LAK on r2SCAN geometries predicts that an In atom (neighbours O at 2.07, 2.08, 2.16, 2.21 and 2.29 Å; nearest metal Zn at 3.01 Å; 4.02 Å from the defect) at an O vacancy (charge +1; the missing O was bonded to 2 In and 2 Zn; nearest metals Zn at 1.9 Å, In at 2.1 Å, In at 2.4 Å, Ga at 3.0 Å and Zn at 3.4 Å) in amorphous InGaZnO4 (remark: not checked against measurements; a learned potential made the glass; it may ionize in a larger cell; the isotropic part lacks core polarization; this form is never the stable one in HSE06) has an A_iso(¹¹⁵In) of 117 MHz, a smallest-magnitude principal value of the ¹¹⁵In hyperfine tensor of 116 MHz, a ¹¹⁵In HFCC (intermediate-magnitude principal component) of 116 MHz and a ¹¹⁵In hyperfine interaction along the principal axis of strongest coupling of 118 MHz.